Computed values

PBEsol run on Ni-substituting Co at the [001] symmetric tilt Σ5 (310) grain boundary in CsCl-type NiAl, 0.78 nm² per solute atom (remark: not checked against measurements) finished: lowest segregation energy, referenced to a substitutional site in bulk NiAl (negative values favour segregation) = 0.02 eV
r2SCAN-D4/SMD//B3LYP-D4 run on reaction Si(CH3)(OSiH3)3 + H3PO4 → Si(CH3)(OSiH3)2(OP(O)(OH)2) + SiH3(OH) in aqueous solution, 1 M undissociated species in pure water, implicit solvent only (remark: checked against only a few measurements) finished: free energy of reaction ΔG_r (T = 25 °C) = 9.4 kJ mol⁻¹
LDA run on rock salt AlN with Ca on 8.33% of the cation sites and Si on 8.33% of the cation sites, stress-free, one quasi-random Al40Ca4Si4N48 cell (remark: not checked against measurements) finished: a-axis length = 4.073 Å
r2SCAN+rVV10 run on polar o-phase (Pca21) HfO2 (101) film with 8 layers of metal ions and vacuum on both sides, polar axis [001], positive face: F⁻ added, negative face: O → F, 1 each per 36 Å² (remark: not checked against measurements) finished: average nearest-neighbour bond length in cation plane 1 starting from the polarisation's positive face = 2.061 Å, average nearest-neighbour bond length in cation plane 2 starting from the polarisation's positive face = 2.153 Å, average nearest-neighbour bond length in cation plane 3 starting from the polarisation's positive face = 2.141 Å, average nearest-neighbour bond length in cation plane 4 starting from the polarisation's positive face = 2.132 Å, average nearest-neighbour bond length in cation plane 5 starting from the polarisation's positive face = 2.129 Å, average nearest-neighbour bond length in cation plane 6 starting from the polarisation's positive face = 2.129 Å
rev-vdW-DF2 run on fluorinated monoclinic ZrO2(-111), with 18.0 F per nm², band of the Zr-F stretch of F bonded to two Zr (mixed with the antisymmetric Zr-F stretch of F bonded to three Zr; skeletal bend at Zr bonded to five F and three O; 6 modes per cell), 1.3 nm² cell (remark: not checked against measurements; less sure, as it couples to atoms that were held) finished: IR band intensity per simulation cell (electric field along the surface normal) = 57 km/mol
RPBE//r2SCAN+rVV10 run on amorphous Al2O3 with 7.2 F per nm², reaction Al(NMe2)2* + F* → Al vacancy + AlF(NMe2)2(g) at a top Al atom (originally bonded to 2 O and 2 F), 1.11 nm² cell (remark: not checked against measurements; a state may be metastable; one patch of a glass that a learned potential made; the surface is metastable, as it has a lower form) finished: desorption energy (E_des) of the etch product = 1.39 eV
PBEsol + Landauer transport run on (103)[010] symmetric tilt grain boundary in θ-CuAl2 (remark: the same calculation in r2SCAN missed its lab check on pure metals' clean boundaries; may include another fault beside the boundary) finished: area-specific resistance = 0.778 fΩ m², average electron reflection coefficient = 46.2 %, Landauer G/A = 0.5938 ×10¹⁵ S/m²
HSE06 ΔSCF run on m-HfO2(001)/a-SiO2 heterostructure, O atom (bonded to 1 Si at 1.71 Å and 2 Hf at 2.07 to 2.16 Å; 3.0 Å from the defect's centre; 0.2 Å into the monoclinic HfO2 from the interface) at interstitial H (charge +1; 2.2 Å into the amorphous SiO2 from the interface) in a stack (remark: atoms' shifts narrowly missed their lab check; one small model of the interface; includes a wider rearrangement of the stack) finished: O 1s BE shift vs. the mean BE inside defect-free m-HfO2 = 1.24 eV
rev-vdW-DF2 run on clean Ru(0001), ordered monolayer of the phosphonic acid C10H6F17O3P (R-PO(OH)2 → RPO3* + H2, R = 1H,1H,2H,2H-perfluorodecyl), 2.27 molecules/nm², 1 per cell (remark: this kind of calculation missed its lab check; such tilts were far too large) finished: off-normal tilt of the molecular chains = 56 deg
ωB97M-V//ωB97X-D3(BJ) run on gaseous PtOF2, name: difluorooxoplatinum (remark: the singlet is spin-contaminated, so the true gap is probably about twice this) finished: relative electronic energy of the singlet (triplet = 0) = 0.15 eV
HSE06 run on O vacancy holding one H in amorphous In-Zn oxide (In:Zn = 2:1), avg. of 3 sites, NN = 2 In + 2 Zn, ε_F at CBM, vs. 1/2 O2 and 1/2 H2 (remark: a learned potential made the glass; not checked against measurements) finished: defect formation energy E^f[X^q] for q = +1 = 2.61 eV
transition-state theory with Eckart tunneling on r2SCAN-D4//ωB97X-D3(BJ) run on gas-phase protolysis MoCp(CO)2(NO) + N2H4 → Mo(NH2NH)(CO)2(NO) + CpH (remark: the same calculation in ωB97M-V missed its lab check on rates) finished: base-10 logarithm of the limiting high-pressure rate constant k_∞ in cm³ molecule⁻¹ s⁻¹ at 100 °C = -28.2, base-10 logarithm of the limiting high-pressure rate constant k_∞ in cm³ molecule⁻¹ s⁻¹ at 200 °C = -25.5, base-10 logarithm of the limiting high-pressure rate constant k_∞ in cm³ molecule⁻¹ s⁻¹ at 300 °C = -23.7, base-10 logarithm of the limiting high-pressure rate constant k_∞ in cm³ molecule⁻¹ s⁻¹ at 400 °C = -22.4